At the MS0 level, a (100)-oriented surface of orthorhombic AuAg2 intermetallic (space group Immm, #71) (film thickness 7.1 Å) shows a work function of 4.47 eV.
At the r²SCAN level, a (100)-oriented surface of orthorhombic Nb5Bi intermetallic (space group Cmmm, #65) (film thickness 6.9 Å) shows a work function of 4.45 eV.
According to HSE03, a (101) film of MgTi2Ir2 (about 11 Å thick (on the ordered crystal's own axes)) has a work function of 3.76 eV.
According to PBEsol, a (11-20) surface slab of Y3C (yttrium carbide) (~7 Å thick, outermost Y replaced by La) has a work function of 2.55 eV.
At the r²SCAN level, the (100) surface of CoPtCu (space group I4mm) (5.3 Å film) shows a work function of 4.78 eV.
According to PBEsol, the (010) surface of La3GaSi (space group P21/m) (4.9 Å film) has a work function of 2.83 eV.
According to PBEsol, a (110) film of Mg4ZnGa (about 12 Å thick, with Al for the outermost Ga) has a work function of 3.87 eV.
According to r²SCAN, a (100)-oriented surface of orthorhombic Y4ZnGa3 intermetallic (space group Imm2, #44) (film thickness 6.0 Å) has a work function of 3.17 eV.
At the r²SCAN+SOC level, a (010)-oriented surface of orthorhombic Ca6Pd5Ag intermetallic (space group Cmmm, #65) (film thickness 14.9 Å) shows a work function of 2.84 eV.
At the r²SCAN level, a (100)-oriented surface of tetragonal TiMo2Ga2 intermetallic (space group P4/mbm, #127) (film thickness 10.0 Å) shows a work function of 4.29 eV.
According to HSE06, a (110)-oriented surface of cubic MgFeIr2 intermetallic (space group Fm-3m, #225) (film thickness 8.5 Å) (remark: doubtful) has a work function of 4.33 eV.
At the HSE06 level, the (100) surface of Sb4SeTe5 (space group Imm2) (8.7 Å film) (remark: doubtful) shows a work function of 4.19 eV.
According to HSE06, the (10-10) surface of AgIn (space group P6/mmm) (13.1 Å film) has a work function of 4.05 eV.
At the PBEsol level, a neutral Ga vacancy (V_Ga) (next to 1 In, 2 Se and 1 Te) in a sheet of In2GaTeSe2 (simulation box of 36 atoms) (remark: doubtful) shows a work function of 5.46 eV.
According to r²SCAN+D3(BJ), the (100) surface of Rb3O4F (space group I4/mmm) (4.0 Å film) has a work function of 3.70 eV.
According to HSE06, a (11-20)-oriented surface of hexagonal CrIr intermetallic (space group P-6m2, #187) (film thickness 12.0 Å) has a work function of 4.68 eV.